Simulation summary

PbHf0.25Ge0.75O3/NaSbO3 on SrTiO3(001) by a dielectric-dependent hybrid with spin–orbit coupling (remark: this method failed a lab check: barrier for electrons) -> conduction band offset ΔEc (positive if lower in PbHf₀.₂₅Ge₀.₇₅O₃) -1.30 eV
Si₀.₃₇₅Ge₀.₆₂₅/Si₀.₁₂₅Ge₀.₈₇₅ heterojunction on Si₀.₂₅Ge₀.₇₅(001) by HSE06 with spin–orbit coupling -> conduction band offset ΔEc (positive if lower in Si₀.₃₇₅Ge₀.₆₂₅) 0.196 eV, valence band offset ΔEv (positive if lower in Si₀.₁₂₅Ge₀.₈₇₅) -0.209 eV, calculated band gap Eg of Si₀.₃₇₅Ge₀.₆₂₅ 0.869 eV, calculated band gap Eg of Si₀.₁₂₅Ge₀.₈₇₅ 0.856 eV
Ba0.5Pb0.5Hf0.25Sn0.75O3/SrHf0.25Sn0.75O3 on Ba0.5Pb0.5Hf0.25Sn0.75O3(001) by a dielectric-dependent hybrid with spin–orbit coupling (remark: this method failed a lab check: barrier for electrons) -> conduction band offset ΔEc (positive if lower in Ba₀.₅Pb₀.₅Hf₀.₂₅Sn₀.₇₅O₃) 0.272 eV
Al₀.₀₆₂₅Ga₀.₉₃₇₅As₀.₅₆₂₅Sb₀.₄₃₇₅/In₀.₅Al₀.₀₆₂₅Ga₀.₄₃₇₅As heterojunction on In₀.₃₇₅Al₀.₆₂₅As(001) by HSE06 with spin–orbit coupling -> conduction band offset ΔEc (positive if lower in Al₀.₀₆₂₅Ga₀.₉₃₇₅As₀.₅₆₂₅Sb₀.₄₃₇₅) -0.418 eV, valence band offset ΔEv (positive if lower in In₀.₅Al₀.₀₆₂₅Ga₀.₄₃₇₅As) 0.364 eV, calculated band gap Eg of Al₀.₀₆₂₅Ga₀.₉₃₇₅As₀.₅₆₂₅Sb₀.₄₃₇₅ 0.845 eV, calculated band gap Eg of In₀.₅Al₀.₀₆₂₅Ga₀.₄₃₇₅As 0.791 eV
Al0.125Ga0.875As/In0.4375Al0.3125Ga0.25P on GaAs(001) by HSE06 with spin–orbit coupling -> conduction band offset ΔEc (positive if lower in Al₀.₁₂₅Ga₀.₈₇₅As) 0.119 eV, valence band offset ΔEv (positive if lower in In₀.₄₃₇₅Al₀.₃₁₂₅Ga₀.₂₅P) 0.589 eV, calculated band gap Eg of Al₀.₁₂₅Ga₀.₈₇₅As 1.44 eV, calculated band gap Eg of In₀.₄₃₇₅Al₀.₃₁₂₅Ga₀.₂₅P 2.15 eV
GaAs₀.₆₈₇₅Sb₀.₃₁₂₅/In₀.₀₆₂₅Al₀.₉₃₇₅As heterojunction on In₀.₀₃₅Al₀.₉₆₅As(001) by HSE06 with spin–orbit coupling -> conduction band offset ΔEc (positive if lower in GaAs₀.₆₈₇₅Sb₀.₃₁₂₅) 0.104 eV, valence band offset ΔEv (positive if lower in In₀.₀₆₂₅Al₀.₉₃₇₅As) 0.974 eV, calculated band gap Eg of GaAs₀.₆₈₇₅Sb₀.₃₁₂₅ 0.890 eV, calculated band gap Eg of In₀.₀₆₂₅Al₀.₉₃₇₅As 1.97 eV
Zn₀.₅₆₂₅Cd₀.₄₃₇₅Se/Zn₀.₆₈₇₅Cd₀.₁₈₇₅Mg₀.₁₂₅Se heterojunction on Zn₀.₆₂₅Cd₀.₃₇₅Se(001) by HSE06 with spin–orbit coupling -> conduction band offset ΔEc (positive if lower in Zn₀.₅₆₂₅Cd₀.₄₃₇₅Se) 0.243 eV, valence band offset ΔEv (positive if lower in Zn₀.₆₈₇₅Cd₀.₁₈₇₅Mg₀.₁₂₅Se) 0.0966 eV, calculated band gap Eg of Zn₀.₅₆₂₅Cd₀.₄₃₇₅Se 1.80 eV, calculated band gap Eg of Zn₀.₆₈₇₅Cd₀.₁₈₇₅Mg₀.₁₂₅Se 2.14 eV
Al0.1875Ga0.8125As/In0.25Ga0.75As0.0625P0.9375 on GaAs(001) by HSE06 with spin–orbit coupling -> conduction band offset ΔEc (positive if lower in Al₀.₁₈₇₅Ga₀.₈₁₂₅As) 0.138 eV, valence band offset ΔEv (positive if lower in In₀.₂₅Ga₀.₇₅As₀.₀₆₂₅P₀.₉₃₇₅) 0.250 eV, calculated band gap Eg of Al₀.₁₈₇₅Ga₀.₈₁₂₅As 1.53 eV, calculated band gap Eg of In₀.₂₅Ga₀.₇₅As₀.₀₆₂₅P₀.₉₃₇₅ 1.92 eV
In₀.₃₁₂₅Ga₀.₆₈₇₅As₀.₂₅Sb₀.₇₅/In₀.₃₁₂₅Al₀.₆₈₇₅As₀.₁₂₅Sb₀.₈₇₅ heterojunction on GaSb(001) by HSE06 with spin–orbit coupling -> conduction band offset ΔEc (positive if lower in In₀.₃₁₂₅Ga₀.₆₈₇₅As₀.₂₅Sb₀.₇₅) 0.850 eV, valence band offset ΔEv (positive if lower in In₀.₃₁₂₅Al₀.₆₈₇₅As₀.₁₂₅Sb₀.₈₇₅) 0.169 eV, calculated band gap Eg of In₀.₃₁₂₅Ga₀.₆₈₇₅As₀.₂₅Sb₀.₇₅ 0.313 eV, calculated band gap Eg of In₀.₃₁₂₅Al₀.₆₈₇₅As₀.₁₂₅Sb₀.₈₇₅ 1.33 eV
Al₀.₁₂₅Ga₀.₈₇₅As/Al₀.₅Ga₀.₅As heterojunction on GaAs(001) by HSE06 with spin–orbit coupling -> conduction band offset ΔEc (positive if lower in Al₀.₁₂₅Ga₀.₈₇₅As) 0.300 eV, valence band offset ΔEv (positive if lower in Al₀.₅Ga₀.₅As) 0.217 eV, calculated band gap Eg of Al₀.₁₂₅Ga₀.₈₇₅As 1.44 eV, calculated band gap Eg of Al₀.₅Ga₀.₅As 1.96 eV
In₀.₈₇₅Ga₀.₁₂₅As/In₀.₀₆₂₅Al₀.₃₁₂₅Ga₀.₆₂₅As₀.₁₂₅Sb₀.₈₇₅ heterojunction on InP(001) by HSE06 with spin–orbit coupling -> conduction band offset ΔEc (positive if lower in In₀.₈₇₅Ga₀.₁₂₅As) 1.11 eV, valence band offset ΔEv (positive if lower in In₀.₀₆₂₅Al₀.₃₁₂₅Ga₀.₆₂₅As₀.₁₂₅Sb₀.₈₇₅) -0.543 eV, calculated band gap Eg of In₀.₈₇₅Ga₀.₁₂₅As 0.369 eV, calculated band gap Eg of In₀.₀₆₂₅Al₀.₃₁₂₅Ga₀.₆₂₅As₀.₁₂₅Sb₀.₈₇₅ 0.933 eV
In0.9375Ga0.0625As/AlAs on In0.49Ga0.51As(001) by HSE06 with spin–orbit coupling -> conduction band offset ΔEc (positive if lower in In₀.₉₃₇₅Ga₀.₀₆₂₅As) 0.785 eV, valence band offset ΔEv (positive if lower in AlAs) 0.539 eV, calculated band gap Eg of In₀.₉₃₇₅Ga₀.₀₆₂₅As 0.348 eV, calculated band gap Eg of AlAs 1.67 eV
GaP0.5Sb0.5/AlP on GaAs0.605P0.395(001) by HSE06 with spin–orbit coupling -> conduction band offset ΔEc (positive if lower in GaP₀.₅Sb₀.₅) -0.555 eV, valence band offset ΔEv (positive if lower in AlP) 1.55 eV, calculated band gap Eg of GaP₀.₅Sb₀.₅ 1.05 eV, calculated band gap Eg of AlP 2.05 eV
AlP0.75Sb0.25/GaAs0.1875P0.8125 on AlAs0.0625P0.9375(110) by HSE06 with spin–orbit coupling -> conduction band offset ΔEc (positive if lower in AlP₀.₇₅Sb₀.₂₅) 0.819 eV, valence band offset ΔEv (positive if lower in GaAs₀.₁₈₇₅P₀.₈₁₂₅) 0.267 eV, calculated band gap Eg of AlP₀.₇₅Sb₀.₂₅ 1.03 eV, calculated band gap Eg of GaAs₀.₁₈₇₅P₀.₈₁₂₅ 2.12 eV
In0.8125Ga0.1875As/In0.6875Ga0.3125As on InP(001) by HSE06 with spin–orbit coupling -> conduction band offset ΔEc (positive if lower in In₀.₈₁₂₅Ga₀.₁₈₇₅As) 0.0203 eV, valence band offset ΔEv (positive if lower in In₀.₆₈₇₅Ga₀.₃₁₂₅As) 0.0357 eV, calculated band gap Eg of In₀.₈₁₂₅Ga₀.₁₈₇₅As 0.421 eV, calculated band gap Eg of In₀.₆₈₇₅Ga₀.₃₁₂₅As 0.477 eV
In0.375Ga0.625As/In0.0625Ga0.9375As0.75Sb0.25 on In0.125Al0.875As(001) by HSE06 with spin–orbit coupling -> conduction band offset ΔEc (positive if lower in In₀.₃₇₅Ga₀.₆₂₅As) 0.278 eV, valence band offset ΔEv (positive if lower in In₀.₀₆₂₅Ga₀.₉₃₇₅As₀.₇₅Sb₀.₂₅) -0.245 eV, calculated band gap Eg of In₀.₃₇₅Ga₀.₆₂₅As 0.788 eV, calculated band gap Eg of In₀.₀₆₂₅Ga₀.₉₃₇₅As₀.₇₅Sb₀.₂₅ 0.822 eV